We ran r2SCAN + SOC on TaCrB₄ (tantalum chromium boride) (P6/mmm, No. 191) and found that its MCA constant is -1.36 MJ/m³ and its magneto-crystalline anisotropy energy E_MCA is -0.44 meV per magnetic atom.

When Fe on Ga's site in GaAl2N3 (Cc) is calculated with r2SCAN with HSE06 band edges, the ZPL position for electron capture by a center of charge +1 is 3.65 eV, the relaxation energy for electron capture in charge state +1 is 0.55 eV, the average phonon energy for electron capture in charge state +1 is 83 meV, the E_em (radiative e⁻ capture, initial charge +1) is 3.10 eV and the spectral width of the emission at T = 300 K (e⁻ capture, initial q = +1) is 0.53 eV.

We ran hybrid DFT (HSE06) on Rb₂CaPd₃F₁₂ (rubidium calcium palladium fluoride) (P1̄, No. 2) and found that its calculated energy band gap is 2.6 eV.

When NiCo2S4 (Fd-3m) is calculated with DFT (r2SCAN), the lowest plasmon energy ħω_pl is 22.47 eV.

When the Zr-Ru-Rh-Sn compound ZrRuRhSn (F4̄3m, No. 216) is calculated with DFT (r2SCAN), the spin-wave stiffness constant D is 1210 meV Å² and the exchange constant A is 7.1 pJ/m.

When electrons in LaB₃O₆ (C2/c, No. 15) is calculated with HSE06 + SOC, the thermopower S with 1e+18 carriers/cm³ at 900 K is -794 μV/K, the thermopower S with 1e+19 carriers/cm³ at 900 K is -596 μV/K, the thermopower S with 1e+20 carriers/cm³ at 900 K is -398 μV/K and the thermopower S with 1e+21 carriers/cm³ at 900 K is -200 μV/K.

When the Sc-Pt-Au-In compound Sc₃PtAuIn₃ (P6̄, No. 174) is calculated with DFT (r2SCAN), the V_zz(Pt) is 21.0 ×10²¹ V/m² and the η_Q(Pt) is 0.00.

When AgCuBrCl2 (P-1) is calculated with r2SCAN+rVV10 shifted to the HSE06 gap, the α_direct at λ = 589 nm is 7.7 per μm.

We ran HSE06 + SOC on electrons in Ge₇Si₂₅ (P1, No. 1) and found that its peak relaxation-time-normalized power factor at 900 K is 63 ×10¹⁰ W/(m K² s).

When Na2SiO3 (Cmc21) is calculated with DFT (r2SCAN) (remark: signs depend on the cell's orientation), the electronic contribution to the electro-optic coefficient r33 is 0.12 pm/V.

We ran r2SCAN+rVV10 on I41md TaP(001) on Pnma GeSe(100) and found that its potential step due to the interface dipole is 0.71 eV.

When Ba3AuP (P21/m) is calculated with r2SCAN+rVV10, the V_zz(Au) is 12.5 ×10²¹ V/m², the η_Q(Au) is 0.64, the magnitude of the Au quadrupole coupling constant is 166 MHz and the highest Au NQR frequency is 88.4 MHz.